Calculated properties

Al₉IrBa(112̄0) (P6₃/mmc) (outermost layer Al, subsurface 2 Al) was studied in r2SCAN, where its direction-averaged surface stress (tensile positive) equals 0.1 N/m.
BiIn₂(0001) (P6₃/mmc) (outermost layer a half layer of In, subsurface InBi) was studied in r²SCAN+rVV10, where its direction-averaged surface stress (tensile positive) equals 0.6 N/m.
Within r2SCAN, the (100) surface of PtGaCrO6 (P42nm) (ending in 3 O over PtGaCr) is found to have a direction-averaged surface stress (tensile positive) of 1.1 N/m.
Within r2SCAN, the (010) surface of ErMoB4 (Pbam) (ending in B over B and Er) (remark: 4f levels left out) is found to have a direction-averaged surface stress (tensile positive) of -0.4 N/m.